ordered Ge2.5Si0.5N4 (Pm, No. 6), Bi_Ge (site 1 of 5), site fraction 1/10 by r²SCAN+D3(BJ)-ATM -> energy of substitution 5.16 eV
WMoCuAl5 (P4/mmm), Ge substituting for Al (next to 6 Al, 2 Cu, 2 Mo and 2 W), 20% Ge by PBE (remark: doubtful) -> near-Fermi-level density of states (DOS, window half-width ≈ 0.4 eV) 0.388 states/eV per atom
NaLuS2 (R-3m), (11-20) surface, 7.6 Å film by LDA -> average nearest-neighbor distance 2.577 angstrom, slab thickness between the outermost nuclei 5.883 angstrom, separation of the closest pair of atoms 2.491 angstrom
ordered MgS0.2Se0.6Te0.2 (Imm2, No. 44), (100)-oriented surface, 6.4 Å thin film by PBE -> average nearest-neighbor distance 2.532 angstrom, slab thickness between the outermost nuclei 4.965 angstrom, separation of the closest pair of atoms 2.418 angstrom
Mg2SnS3 (Immm, No. 71) by optB86b-vdW -> effective mass of electrons 0.39 m₀
Sn2PtS2Se4 (Cm), sheet, 2 layers by PBE (remark: doubtful) -> ionization energy 5.66 eV
Li3GaAl2O6 (C2/m) by SevenNet-0 (machine-learned potential) -> G_VRH 73.37 GPa, Young's modulus (Voigt–Reuss–Hill average) 184.4 GPa, isotropic Poisson ratio (VRH) 0.257, polycrystalline longitudinal sound velocity 7.608 km/s, vt (polycrystal) 4.352 km/s, Debye temperature from elastic wave velocities 702.9 K
TiWO4 (P-421m, No. 113), (001)-oriented surface, 11.6 Å thin film by r2SCAN -> E_vac − EF 3.73 eV
ordered Mg0.6Zn0.4O (Immm, No. 71), (010)-oriented surface, 8.6 Å thin film by PBEsol+D3(BJ)+U (remark: doubtful: it includes the strain energy of another functional's geometry) -> surface energy per unit area 1.50 J m-2
ordered In0.375Al0.625P (Cm, No. 8), Sb_P (site 8 of 8), site fraction 1/16 by HSE06@PBE -> calculated widest DOS gap near the Fermi level EF 1.904 eV, calculated electronic gap between occupied and empty levels 1.904 eV
L10 CoPt (P4/mmm, No. 123), (110)-oriented surface, 5.6 Å thin film by MEAM (force field) -> surface energy per unit area 2.41 J m-2
chalcopyrite copper indium selenide, (110)-oriented surface, 4.1 Å thin film by PBE (remark: doubtful: it includes the strain energy of another functional's geometry) -> surface energy per unit area 0.33 J m-2
Ge2Si7C (Cm, No. 8) by PBE -> near-Fermi-level density of states (DOS, window half-width ≈ 0.4 eV) 0.060 states/eV per atom
RuCu2Al6 (P-3m1) by PBE -> near-Fermi-level density of states (DOS, window half-width ≈ 0.4 eV) 0.378 states/eV per atom
WNi (P4/mmm, No. 123), (101)-oriented surface, 10.8 Å thin film by LDA -> near-Fermi-level density of states (DOS, window half-width ≈ 0.2 eV) 0.812 states/eV per atom
rhombohedral elemental bismuth (R-3m, No. 166), (10-11)-oriented surface, 15.1 Å thin film by PBE -> E_vac − EF 4.24 eV; vs lab value: Bi (R-3m): work function 4.23 eV (photoelectric)